Simulation summary

the first transition state in the aqueous cleavage of the In-N bond of [In(OH)3-NH2]⁻ (a cluster model of InN in an alkali) by HF, 3 further explicit waters, etchant at 1 mol/L, a path on which the metal first binds the new group; at this point: In-F forms by ωB97M-V/SMD//B3LYP-D4 => In-N Wiberg bond order (bond to the leaving group) 0.38, intrinsic atomic orbital charge on the central In 1.59 e, intrinsic atomic orbital charge on the leaving N -0.82 e, In-F Wiberg bond order (forming bond) 0.09
second TS in the aqueous In-N bond-breaking reaction between HF and the InCl2(H2O)-NH2 cluster model of InN, 3 further explicit waters, etchant at 1 mol/L, a path on which the metal first binds the new group; at this point: In-N breaks by ωB97M-V/SMD//B3LYP-D4 => In-N Wiberg bond order (bond to the leaving group) 0.09, intrinsic atomic orbital charge on the central In 1.36 e, intrinsic atomic orbital charge on the leaving N -0.84 e